Simulation summary

1. tetragonal Ir₄InSe₈ (iridium indium selenide) [I4̄m2], ruthenium atom occupying an iridium lattice site (RuIr), 1 out of 8: r2SCAN energy of substitution 0.22 eV
2. B20 NiSi [P213], In substituting for Ni, 1 in 16: HSE06 energy of substitution 4.75 eV
3. orthorhombic K₃YB₂O₆ [Pnnm], phosphorus atom occupying an oxygen lattice site (PO) (site 2 of 2), 1 out of 24: PBEsol energy of substitution 6.38 eV
4. monoclinic ordered GeS₀.₂₅Se₀.₇₅ [Pm], iodine atom occupying a sulfur lattice site (IS) (site 1 of 2), 1 out of 4: HSE06 (remark: doubtful: it includes the strain energy of another functional's geometry) energy of substitution 1.42 eV
5. VSb2Se4 [P-1], W substituting for V (site 1 of 2), 1 in 4: MACE-MPA-0 (machine-learned potential) (remark: doubtful: it includes the strain energy of another functional's geometry) energy of substitution 2.38 eV
6. tetragonal Zr₂PdS₄ (zirconium palladium sulfide) [I4₁/amd], selenium atom occupying a sulfur lattice site (SeS), 1 out of 16: SOGGA (remark: doubtful: it includes the strain energy of another functional's geometry) energy of substitution 0.49 eV
7. tetragonal Rb₂MgMnF₆ (rubidium magnesium manganese fluoride) [P4/mmm], silver atom occupying a magnesium lattice site (AgMg), 1 out of 4: HSE06 (remark: not the ground state; doubtful: it includes the strain energy of another functional's geometry) energy of substitution 7.33 eV
8. alpha-V₂O₅, selenium atom occupying an oxygen lattice site (Se_O) (1-fold site), 1 out of 20: r2SCAN energy of substitution 3.23 eV
9. cubic Sc₂ZnO₄ (scandium zinc oxide) [Fd3̄m], copper atom occupying a zinc lattice site (CuZn), 1 out of 4: PBEsol energy of substitution 2.78 eV
10. monoclinic InVO₄ [C2/m], manganese atom occupying an indium lattice site (Mn_In) (site 2 of 2), 1 out of 4: HSE06 energy of substitution 0.04 eV
11. tetragonal MgAl₂Se₄ (magnesium aluminum selenide) [I4̄2m], bromine atom occupying a selenium lattice site (BrSe), 1 out of 20: r²SCAN+D4 (remark: doubtful: it includes the strain energy of another functional's geometry) energy of substitution 1.72 eV
12. orthorhombic CaGe₂O₅ [Pbam], silver atom occupying a calcium lattice site (AgCa), 1 out of 4: MACE-MPA-0+D3(BJ) (machine-learned potential) energy of substitution 7.76 eV
13. trigonal Bi₅SbTe₉ [P3m1], tin atom occupying a bismuth lattice site (SnBi) (site 4 of 5), 1 out of 15: r²SCAN-L (remark: doubtful: it includes the strain energy of another functional's geometry) energy of substitution 0.38 eV
14. monoclinic Zr₆C₅ (zirconium carbide) [C2/m], germanium atom occupying a carbon lattice site (GeC) (site 1 of 3), 1 out of 15: LDA (remark: doubtful: it includes the strain energy of another functional's geometry) energy of substitution 2.54 eV
15. BaLaAgS3 [Cmcm], Se substituting for S (5-fold site), 1 in 18: r²SCAN+SOC (remark: doubtful: it includes the strain energy of another functional's geometry) energy of substitution 0.17 eV
16. tetragonal MgCd₅Te₆ (magnesium cadmium telluride) [P4̄m2], iodine atom occupying a tellurium lattice site (ITe) (site 1 of 3), 1 out of 12: PBEsol energy of substitution 0.74 eV